First-principles data

| Compound | Symmetry | System | Functional | Remark | Result |
|---|---|---|---|---|---|
| La2CoPtGa4Al8 | I4/mmm, No. 139 | - | vdW-DF3-opt1 | - | average DOS within approximately ±0.4 eV of the Fermi level 0.281 states/eV per atom |
| Pd-Sn compound Pd8Sn3 | C2/m, No. 12 | - | SevenNet-0 (machine-learned potential) | doubtful: it relaxed to a cell whose proportions differ from the given one's by over 8% | G_VRH 22.35 GPa; aggregate Young's modulus Y (VRH) 63.62 GPa; ν_VRH 0.424; longitudinal sound speed in the polycrystalline material 3.940 km/s; S-wave velocity of the polycrystalline material 1.435 km/s; θD from elastic constants 189.4 K |
| Cu2MnGa | Fm-3m | spins up-up-down-down | DFT-LDA | - | magnetic moment 0.00 Bohr magnetons per atom |
| BaPbTaNbO6 | F-43m | - | DFT-LDA | - | calculated band-gap energy 0.00 eV |